Calculations on trigonal Ga₃Al₃As₂PSb₃ [P31m] (P31m order with 33% unlike pairs) with PET-OMat-S+D3(BJ) (machine-learned potential) yield a formation energy from the elements of -0.20 eV/atom.

With SevenNet-l3i5 (machine-learned potential), we obtain for orthorhombic ScNbMo₂Fe₂ [Imm2] a formation energy from the elements of -0.14 eV/atom.

Calculations on hexagonal Ga₂TeSe [P6̄m2] (P-6m2 order with 5% unlike pairs) with PBE+D4 (remark: doubtful: it includes the strain energy of another functional's geometry) yield a formation energy from the elements of -0.39 eV/atom.

With MACE-MPA-0 (machine-learned potential), we obtain for Ti2RhCu [P4/mmm] a formation energy from the elements of -0.41 eV/atom.

With r2SCAN+D3(BJ), we obtain for Mg3Sb2 [P-3m1] a formation energy from the elements of -0.48 eV/atom. When it is measured, the formation enthalpy is -0.6221 eV/atom.

With WC, we obtain for rutile tantalum dioxide [P4₂/mnm] (remark: doubtful: it includes the strain energy of another functional's geometry) a formation energy from the elements of -2.82 eV/atom.

With AM05, we obtain for monoclinic Pt₂Co₂SiSn₃ [Pm] (remark: doubtful: it includes the strain energy of another functional's geometry) a formation energy from the elements of -0.36 eV/atom.

With GGA-PBEsol, we obtain for orthorhombic Ag₂IBr [Amm2] a formation energy from the elements of -0.28 eV/atom.

With GGA-PBE, we obtain for monoclinic Mg₃ZnF₈ [C2/m] a formation energy from the elements of -3.21 eV/atom.

With r2SCAN+rVV10, we obtain for cubic ZrSi₂ (zirconium disilicide) [Fm3̄m] (remark: doubtful: it includes the strain energy of another functional's geometry) a formation energy from the elements of 0.24 eV/atom. Experiment gives ZrSi2 (orthorhombic, Cmcm) a formation enthalpy of -159.5 kJ/mol, or -0.551 eV/atom.

With LDA, we obtain for rhombohedral Cu₄SnP₁₀ [R3m] a formation energy from the elements of -0.09 eV/atom.

With optB88-vdW, we obtain for tetragonal PbSiGe₂ [P4̄m2] a formation energy from the elements of 0.22 eV/atom.

With MS2, we obtain for rhombohedral BiSbSe₂Te [R3m] (remark: doubtful: it includes the strain energy of another functional's geometry) a formation energy from the elements of -0.22 eV/atom.

With GGA-PBE, we obtain for orthorhombic Cs₃Cl₂Br [Immm] a formation energy from the elements of -1.97 eV/atom.

With rSCAN, we obtain for tetragonal MgInCH [P4/mmm] (remark: doubtful: it includes the strain energy of another functional's geometry) a formation energy from the elements of 0.47 eV/atom.

With LDA, we obtain for orthorhombic Ti₂CuAl [Pmmm] (remark: doubtful: it includes the strain energy of another functional's geometry) a formation energy from the elements of -0.24 eV/atom.